Simulation summary

At the DFT-r2SCAN level, Na4GeO4 in P-1 shows a formation energy of -1.9 eV atom⁻¹.

According to DFT-r2SCAN, TaNb6Pd in I4/mmm has a n(Ta 5d) per atom summed over filled states of 4.0, a barycentre of the filled part of the Ta 5d band referenced to the Fermi energy of -1.75 eV, a n(Nb 4d) per atom summed over filled states of 4.2, a barycentre of the filled part of the Nb 4d band referenced to the Fermi energy of -1.93 eV, a n(Pd 4d) per atom summed over filled states of 9.1 and a barycentre of the filled part of the Pd 4d band referenced to the Fermi energy of -3.93 eV.

At the DFT-r2SCAN level, Mg4RhPtSn2 in P-6m2 (remark: metallic, and in good metals electrons carry most of the heat) shows a ratio of bulk to shear moduli (K/G) of 1.99, a longitudinal speed of sound of 4.77 km/s, a transverse acoustic velocity of 2.61 km/s, a v_m of 2.91 km/s, a θ_D of 323 K and a minimum lattice contribution to the thermal conductivity of 0.77 W/(m K).

At the r2SCAN+SOC level, NaBi2Sb3O11 in Pn-3 shows a spin-splitting energy ΔE (VB) of 0.00 meV, a linear-in-k valence-band spin-splitting parameter of 0.00 eV Å, a spin-orbit-induced spin splitting in the conduction band of 0.00 meV and a CB spin-splitting coefficient α of 0.00 eV Å.